Calculated properties

At the DD-r²SCANH level, a neutral selenium monovacancy (site 5 of 7) in Zn<sub>2</sub>Cd<sub>6</sub>SSe<sub>7</sub> (space group P3m1) (48-atom supercell) shows a calculated max. energy gap near E<sub>F</sub> of 1.931 eV and a calculated gap between the highest occupied and lowest unoccupied levels of 1.931 eV.
At the DFT (PBEsol) level, the (100) surface plane of barium gold bismuth antimonide BaAu<sub>2</sub>BiSb (space group P4/nmm) (9.9 Å thin film) shows a vacuum work function of 3.79 eV.
At the rVV10+U level, a chlorine substitutional on fluorine in francium copper fluoride Fr<sub>2</sub>CuF<sub>6</sub> (space group Fm-3m) (substitution level 1/24) shows a spin polarization ratio near the Fermi energy of -4.91 %, a total magnetization of the cell of 4.731 μ_B and a largest on-site spin moment of 0.620 μ_B.
According to OFR2, the barium strontium aluminum sulfide BaSrAl<sub>4</sub>S<sub>8</sub> (space group C222) has a hole effective mass (harmonic mean over directions) of 0.980 m_0 and an excess enthalpy over a mechanical mixture of Cccm BaAl<sub>2</sub>S<sub>4</sub> and Cccm SrAl<sub>2</sub>S<sub>4</sub> of 1.513 meV/atom.
At the MS-PBEl level, a (110) thin film of Ir<sub>2</sub>Co intermetallic (thickness ≈ 9 Å, indexed as {100} in the underlying cubic cell, Rh substituted for the outermost Co) shows a magnetic moment of 0.26 μB/atom.
At the HSE06 hybrid DFT level, a polonium substitutional on tellurium in a sheet of TeSe<sub>2</sub> (substitution level 1/12) (remark: doubtful: the cells may differ in a second way, such as a distortion that only some of them made, so their differences needn't come from the stated change) shows a valence band maximum below the vacuum level of 5.75 eV.
According to r2SCAN meta-GGA, the (100) surface plane of magnesium cadmium mercury sulfide MgCd<sub>2</sub>Hg<sub>2</sub>S<sub>5</sub> (space group I-4m2) (4.1 Å thin film) has a valence band maximum below the vacuum level of 6.04 eV.
At the r²SCAN+D3(BJ) level, neutral magnesium on the titanium site in magnesium titanium aluminum sulfide Mg<sub>2</sub>Ti<sub>3</sub>AlS<sub>8</sub> (space group R-3m) (supercell size: 28 atoms, reference: pure elements) (remark: doubtful: it includes the strain energy of another functional's geometry) shows a formation energy E<sub>f</sub> of 0.07 eV.
At the r²SCAN+rVV10 level, La2Ni2Au (space group Cmmm) shows an electronic DOS in a window of about ±0.4 eV centered on the Fermi energy of 0.740 states/eV per atom.
At the N12-SX level, the magnesium carbide Mg<sub>2</sub>C<sub>3</sub> (space group C2/m) shows a calculated lowest direct band-gap energy E<sub>dir</sub> of 3.077 eV.
According to DFT (PBEsol), Sc<sub>3</sub>MnNi<sub>6</sub>Cu<sub>6</sub> intermetallic (space group R3) has a mean atomic volume of 12.8 Å^3/atom.
At the DFT-LDA level, P substituting for As (site 1 of 3) in Ca2MnNi3As4 (space group C222) (1 in 12) shows an electronic DOS in a window of about ±0.4 eV centered on the Fermi energy of 0.490 states/eV per atom, a spin polarization ratio near the Fermi energy of 4.99 %, a total magnetization of the cell of 10.47 μ_B and a largest on-site spin moment of 3.527 μ_B.
At the DFT (PBEsol) level, Sb substituting for Zn (4-fold site) in Zn2HfO4 (space group Imma) (1 in 8) (remark: doubtful: the moment doesn't fit the electron count, so bands are partly filled on this k-mesh) shows a total magnetization of the cell of 0.835 μ_B and a largest on-site spin moment of 0.226 μ_B.
According to DFT (PBEsol), a rhenium substitutional on indium in pyrochlore-type In<sub>2</sub>Si<sub>2</sub>O<sub>7</sub> (substitution level 1/8) has a ΔE<sub>sub</sub> of 3.37 eV.
At the DFT-LDA level, a neutral cadmium monovacancy (site 2 of 5) in ZnCd<sub>5</sub>S<sub>3</sub>Se<sub>3</sub> (space group Cm) (24-atom supercell) (remark: doubtful) shows a total magnetization of the cell of 0.396 μ_B and a largest on-site spin moment of 0.137 μ_B.
According to PET-OMAD-S+D3(BJ) (machine-learned potential), ordered Hf<sub>1.75</sub>Ti<sub>1.25</sub>N<sub>4</sub> (space group Pm) (remark: doubtful: the cell and its end members may not have kept one structure) has an excess enthalpy over a mechanical mixture of Pnma Hf<sub>3</sub>N<sub>4</sub> and Pnma Ti<sub>3</sub>N<sub>4</sub> of 28.30 meV/atom.